Simulation summary

According to HISS+SOC, AlHfNbO6(100) surface [P42nm] (9.3 Å film) has a computed smallest direct gap of 5.073 eV. At the BEEF-vdW level, Hf2Ta2C3(11-20) surface [R3m] (8.0 Å film) (remark: doubtful: it includes the strain energy of another functional's geometry) shows a surface energy of 3.21 J/m2. According to r2SCAN, ZnAl(110) surface [P4/mmm] (11.9 Å film) has a mean distance to the nearest neighbour of 2.774 Å, a distance between the film's outermost nuclei of 10.03 Å and a shortest distance between two atoms of 2.757 Å. According to PBEsol+DMFT, ordered Ta0.875Nb0.125C [R-3m] has a largest lasting moment of a d shell in the paramagnet of 0.078 μB and a largest instantaneous moment of a d shell of 1.657 μB. According to WC, BaMg2Ga6 [Immm] has a density of states within about 0.4 eV of the Fermi level of 0.325 states/eV per atom. At the HSE06 level, a neutral S vacancy (next to 1 Sc and 5 Y) in Y4ScS5 [I4/mmm] (50-atom cell, from the pure elements) (remark: doubtful: it includes the strain energy of another functional's geometry) shows a formation energy of 4.19 eV. According to r²SCAN+D3(BJ), a neutral S_Se center (site 3 of 3) in ordered Hf0.5Zr0.5S1.25Se0.75 [Pm] (24-atom cell) has a mean outward shift of the defect site's first shell of neighbours of -0.022 Å and a largest shift of a host atom of 0.023 Å. At the r2SCAN level, Hf substituting for Ca in CaCu3 [R-3m] (1 in 8) shows a substitution energy of 1.25 eV. At the r2SCAN level, Sc6CoAg2 [Amm2] shows a density of states within about 0.4 eV of the Fermi level of 1.315 states/eV per atom. At the revTPSS level, the (11-20) surface of PbS [P63/mmc] (6.1 Å film) shows a work function of 4.26 eV. Experiment gives PbS (Fm-3m) a work function of 4.8 eV. According to PBEsol, ScFeIrRh(110) surface [F-43m] (8.7 Å film) has a net magnetic moment of 0.96 μB/atom. At the PET-OMAD-S (machine-learned potential) level, ordered Ba0.8Sr0.2Zn [P4/mmm] shows a bulk modulus of 25 GPa. At the PBEsol level, a neutral V_Y center in YInAl2N4 [I-4] (40-atom cell, from the pure elements) shows a formation energy of 8.76 eV. According to vdW-DF2, a Ta_Ca center in CaCu2O3 [Pmmn] (1 in 8) has a density of states within about 0.4 eV of the Fermi level of 0.344 states/eV per atom. At the LDA level, CdSbO2Cl(010) surface [P21/m] (10.0 Å film) shows an electron affinity of 3.60 eV. According to PBEsol, LaNi2Si2(100) surface [P4/nmm] (4.0 Å film) has a surface energy of 1.59 J/m2. At the PBEsol level, a neutral V_Cl center (site 1 of 2) in KNa2YCl6 [R3] (30-atom cell) shows a net spin moment of the cell of 1 μB and a largest spin moment on one atom of 0.123 μB. At the HSE12s level, a neutral Zn_As center (4-fold site) in Ba2Pd4ZnAs3 [P-4m2] (30-atom cell) shows a density of states within about 0.4 eV of the Fermi level of 0.427 states/eV per atom. According to optB86b-vdW, a freestanding sheet of CuAsSe2 [Pnma] (1 layer) has a computed band gap of 0.00 eV. At the HSE06 level, LiRhSe2(10-10) surface [P-3m1] (13.0 Å film) shows a computed band gap of 1.01 eV. At the N12 level, the (100) surface of LiFeN [Pmn21] (4.3 Å film) (remark: doubtful: it includes the strain energy of another functional's geometry) shows a surface energy of 1.79 J/m2. At the LDA level, a sheet of HfMoSn2Se8 [C2/m] (2 layers) (remark: not the ground state) shows a density of states within about 0.2 eV of the Fermi level of 0.524 states/eV per atom and a largest spin moment on one atom of 0.005 μB. According to LDA, an In_Al center (site 3 of 6) in ordered AlAs0.75Sb0.25 [Cm] (1 in 24) (remark: doubtful: it includes the strain energy of another functional's geometry) has a substitution energy of 0.42 eV. According to HSE03, Cs2SrPb2Se4(100) surface [C2/m] (8.3 Å film) has a computed band gap of 2.02 eV.